First-principles data

Formula & Space group & Case & Method & Remark & ΔE_sub [eV] \\
\hline
CuAl4 & I4/mmm & iron-on-copper substitution (Fe_Cu), 1 out of 5 & PBE & - & -0.4 \\
ordered Mg0.5Zn0.5O & P3m1 & gallium-on-zinc substitution (Ga_Zn) (site 2 of 2), 1 out of 8 & PBEsol & - & 0.0 \\
CsRbSnI6 & F-43m & Ga substituting for Sn, 1 in 4 & PBEsol & - & 0.7 \\
ordered Hf0.75Ti0.25N & Pmmm & tungsten-on-hafnium substitution (W_Hf) (site 1 of 2), 1 out of 12 & MACE-MPA-0 (machine-learned potential) & - & 3.2 \\
ordered W0.5Mo0.5S1.5Te0.5 & P-6m2 & bromine-on-sulfur substitution (Br_S) (site 1 of 3), 1 out of 18 & PET-OMat-S (machine-learned potential) & doubtful: it includes the strain energy of another functional's geometry & 1.3 \\
ordered CdS0.75Te0.25 & P3m1 & chlorine-on-sulfur substitution (Cl_S) (site 2 of 3), 1 out of 12 & PBEsol & - & 0.5 \\
GeSb2Se2Te2 & R-3m & Bi substituting for Se, 1 in 8 & PBEsol & - & 0.7 \\
ordered Hg0.5Zn0.5S & P3m1 & aluminum-on-mercury substitution (Al_Hg) (site 2 of 3), 1 out of 9 & PBE & doubtful & -1.7 \\
2H-MoSSe & - & iodine-on-sulfur substitution (I_S), biaxial ε_∥ = +1.5% on (0001), doping level 1/8 & optB88-vdW & doubtful: it includes the strain energy of another functional's geometry & 1.9 \\
HInO2 & Pmn21 & phosphorus-on-oxygen substitution (P_O) (4-fold site), 1 out of 16 & SevenNet-l3i5 (machine-learned potential) & - & 4.8 \\
antifluorite Rb2Te & Fm-3m & S substituting for Te, 1 in 8 & PBEsol & - & 0.0 \\
TaWCN & Pmm2 & P substituting for C, 1 in 8 & r2SCAN & doubtful: it includes the strain energy of another functional's geometry & 1.3 \\
beta-Si3N4 & P63/m & O substituting for N (site 1 of 2), 1 in 16 & PBEsol & doubtful: it includes the strain energy of another functional's geometry & 1.2 \\
ordered In0.25Al0.75As0.25Sb0.75 & R3m & zinc-on-indium substitution (Zn_In), 1 out of 4 & PET-OMat-S (machine-learned potential) & - & 0.0 \\
ordered Cd0.5Zn0.5TiO3 & R3 & copper-on-zinc substitution (Cu_Zn), 1 out of 4 & PET-OMat-S (machine-learned potential) & - & 2.2 \\
Ba2TiNbO6 & P4/mmm & magnesium-on-titanium substitution (Mg_Ti), 1 out of 4 & PET-OMAD-S (machine-learned potential) & - & 0.8 \\
LiCaSn & P-6m2 & zinc-on-lithium substitution (Zn_Li) (3-fold site), 1 out of 12 & PBEsol & - & 0.0 \\
NbSi5C6 & P3m1 & boron-on-carbon substitution (B_C) (site 4 of 6), 1 out of 24 & PBEsol & - & 1.8 \\
ordered In0.75Ga0.25Se0.75S0.25 & P3m1 & arsenic-on-selenium substitution (As_Se) (site 2 of 3), 1 out of 12 & PBE+D3(BJ) & - & 1.4 \\
Ga3Al2P3As2 & Cm & Si substituting for As (next to 3 Al and 1 Ga), 1 in 6 & PBE & - & 1.9 \\
Cs2SnI6 & Fm-3m & Bi substituting for Sn, 1 in 4 & PET-MAD-S 1.6 (machine-learned potential) & - & 0.3 \\
Ge2Si3 & Imm2 & Sb substituting for Ge (site 2 of 4), 1 in 12 & rev-vdW-DF2 & doubtful: it includes the strain energy of another functional's geometry & 1.1 \\
TiMoS2Te2 & P3m1 & gallium-on-titanium substitution (Ga_Ti), 1 out of 4 & PBE+D3(BJ) & - & 2.2 \\
ordered Ga0.5Al0.5N & P3m1 & scandium-on-aluminum substitution (Sc_Al) (site 2 of 2), 1 out of 8 & PBEsol & - & 0.0 \\
gold diantimonide & Pa-3 & arsenic-on-antimony substitution (As_Sb), 1 out of 16 & SevenNet-l3i5 (machine-learned potential) & - & 0.3 \\
Ti3IrSi4 & Pm & zinc-on-silicon substitution (Zn_Si) (site 1 of 4), 1 out of 16 & r2SCAN & doubtful: it includes the strain energy of another functional's geometry & 0.6 \\
tungsten sulfoselenide & P-6m2 & antimony-on-sulfur substitution (Sb_S) (site 1 of 2), 1 out of 12 & PBE+D3(BJ) & - & 2.7 \\
zirconium nitride & I4/mmm & vanadium-on-zirconium substitution, biaxial ε_∥ = +3% on (001), doping level 1/16 & PBE & - & 2.4 \\
GeSi2O6 & C2 & aluminum-on-silicon substitution (Al_Si), 1 out of 8 & PBEsol & - & 2.7 \\
t-hafnium oxide & - & fluorine-on-oxygen substitution (F_O), 1 out of 16 & PBEsol & - & 2.2 \\
MgPbSSe & R3m & chlorine-on-sulfur substitution (Cl_S), 1 out of 7 & PET-OMat-S (machine-learned potential) & - & -0.4 \\
ordered W0.75Mo0.25STe & Pm & bromine-on-sulfur substitution (Br_S) (site 2 of 4), 1 out of 8 & r²SCAN+D3(BJ) & - & 0.9 \\